wurtzite GaN (P63mc), Mg on Ga's site next to a vacancy of N, charge +1, spin 1/2, about Cs symmetry, nucleus: Ga with 4 N at 1.93 to 1.98 Å, 3.06 Å from the atom with the most spin, mean of 2 alike, the higher in isotropic coupling's size of 2 such
functional: HSE06
remark: this charge is never the stable one
nuclear quadrupole coupling constant (NQCC) of gallium-69: 12.0 MHz
asymmetry parameter η: 0.50
Voronoi spin population of the atom: 0.004 electrons
s contribution to the site's PAW-sphere spin magnetisation: 0.002 electrons
local p-channel spin population (PAW-sphere projection): 0.002 electrons
d contribution to the site's PAW-sphere spin magnetisation: 0.001 electrons